r2SCAN+rVV10 predicts that C₁₈H₁₅ISn (space group P-1, triclinic) has an I 5p electron count per atom (filled states) of 5.3 and a centre of gravity of the occupied I 5p states with respect to the top of the valence band of -0.73 eV.